the (100) tetragonal Ti-V compound TiV3 surface in P4/nmm (4.5 Å slab) was studied in HSE06 hybrid DFT (remark: doubtful: it includes the strain energy of another functional's geometry), where its specific surface energy equals 2.30 J/m2.
Within PET-OMat-S (machine-learned potential), rhombohedral NaZr2AsTe2 in R-3m is found to have a Voigt–Reuss–Hill shear modulus of 29.74 GPa, an E_VRH of 75.45 GPa, an elastic stiffness c11 of 99.88 GPa, an elastic stiffness c12 of 37.70 GPa, an elastic stiffness c13 of 32.43 GPa and an elastic stiffness c33 of 86.40 GPa.
monoclinic SnSSe in C2/c was studied in rVV10, where its formation energy equals -0.40 eV atom⁻¹.
A neutral O interstitial in Ca3TaO6 in R-3 (40-atom cell, from the pure elements) was studied in DFT (PBEsol), where its E_f equals -0.84 eV.
A neutral Ti monovacancy (site 2 of 5) in tetragonal Ti-Zn-Ga compound Ti12ZnGa3 in P4/mmm (32-atom host supercell) was studied in DFT (PBEsol), where its mean density of states in a window of roughly ±0.4 eV centred on E_F equals 1.106 states/eV per atom.
The neutral H interstitial in rhombohedral Sr2TlSbO6 in R-3 (pure-element reservoirs, 30-atom supercell) was studied in MACE-MPA-0 (machine-learned potential), where its E_f equals -0.80 eV.
tetragonal Ir-Pt-Sn compound IrPtSn4 in P4/mmm was studied in r²SCAN+rVV10, where its formation energy equals -0.41 eV atom⁻¹.
Within vdW-DF, a neutral Se monovacancy (site 5 of 5) in monoclinic TiPt3S3Se5 in Cm (24-atom host supercell) is found to have a calculated HOMO-LUMO energy gap ΔE_HL of 0.000 eV.
Within PET-OMat-S (machine-learned potential), a substitutional Ti impurity at the Mn site in monoclinic Mn-Fe-Co-Ni compound MnFeCo2Ni4 in C2/m (1/4 substitution) is found to have an energy of substitution of -0.93 eV.
InGa3PAs3 in R3m was studied in r²SCAN+D4, where its formation energy equals -0.40 eV atom⁻¹.
Within r²SCAN+SOC, the (100) tetragonal strontium platinum zinc germanide SrPt2ZnGe surface in I-4m2 (10.8 Å slab) (remark: doubtful: it includes the strain energy of another functional's geometry) is found to have a specific surface energy of 1.04 J/m2.
HfTiAu10Zn8 in I4/mmm was studied in MACE-MPA-0 (machine-learned potential), where its K_0 equals 118 GPa.
Within HSE06 hybrid DFT, a substitutional Zr impurity at the Hg site in trigonal mercury telluride HgTe in P3_221 (1/12 substitution) (remark: doubtful: it includes the strain energy of another functional's geometry) is found to have an energy of substitution of -0.04 eV.
The (100) surface of Rh2Si in Pnma (8.0 Å film) was studied in r²SCAN+rVV10, where its specific surface energy equals 2.68 J/m2.
the (10-10) hexagonal Ca-Ag-In compound CaAg2In surface in P6_3/mmc (12.3 Å slab) was studied in r2SCAN meta-GGA, where its specific surface energy equals 0.96 J/m2.
Within DFT (PBEsol), Lu substituting for Ir in IrN2 in P21/c (1 in 12) is found to have a calculated HOMO-LUMO energy gap ΔE_HL of 0.000 eV.
Within PBEsol+DMFT, trigonal vanadium molybdenum phosphide VMoP2 in P-3m1 is found to have a maximum dynamically screened moment of a d shell in the paramagnetic state of 0.162 Bohr magnetons and a highest instantaneous on-site magnetic moment of the d electrons of 1.842 Bohr magnetons.
the (10-10) hexagonal Fe6Ge2P surface in P-62m (21.8 Å slab) was studied in HSE06 hybrid DFT, where its calculated band-gap energy equals 0.00 eV.
The (11-20) surface of Sc2InS in R3m (7.0 Å film) was studied in HSE06 hybrid DFT, where its work function φ equals 2.91 eV.
N substituting for O (next to 1 Bi and 2 Ga) in GaBiO4 in Cmmm (1 in 16) was studied in MS-B86bl, where its calculated HOMO-LUMO energy gap ΔE_HL equals 0.000 eV.
Within HSE06 hybrid DFT, orthorhombic scandium indium aluminum nitride Sc2InAlN4 in Pmm2 is found to have a calculated widest band gap in the vicinity of the Fermi level of 2.311 eV and a calculated HOMO-LUMO energy gap ΔE_HL of 2.311 eV.
orthorhombic platinum boride PtB in Fmmm was studied in MVS, where its optical reflectance for 589 nm light equals 40.04 %, its optical constant n at 589 nm equals 3.757, its extinction coefficient at 589 nm equals 1.560, its optical constant n at 193 nm equals 1.618 and its extinction coefficient at 193 nm equals 1.878.
the (100) tetragonal W-Rh-Pt-Ni compound WRhPtNi surface in I-4m2 (7.6 Å slab) was studied in r2SCAN meta-GGA, where its specific surface energy equals 2.90 J/m2.
A substitutional Pd impurity at the Pt site in tetragonal Pt-Ni-Ga compound Pt2NiGa in P4/mmm (1/16 substitution) was studied in r2SCAN meta-GGA, where its cell length a equals 3.898 Å, its c-axis length equals 3.617 Å, its average bond length at the dopant site (12 nearest neighbors) equals 2.691 Å and its relative change in volume per atom equals 0.380 %.